Computed values

Formula & Symmetry & Theory & Result \\
\hline
SrIrFeB$_2$ & I$\bar{4}$m2 & SevenNet-l3i5 (machine-learned potential) & formation energy -0.34 eV per atom \\
Fe$_5$As & Cmmm & PBEsol+SOC & magnetic moment 1.64 μB per atom \\
DyIrSi$_3$ & I4mm & DFT (PBEsol) & lattice constant a 4.137 Å; lattice constant c 9.798 Å; density 8.692 g/cm³; mean distance to the nearest neighbour 2.474 Å; shortest distance from Ir to its first shell of neighbours 2.318 Å; longest distance from Ir to its first shell of neighbours 2.347 Å \\
HfNb$_2$C$_2$ & Immm & PET-MAD-S 1.6 (machine-learned potential) & bulk modulus 187 GPa \\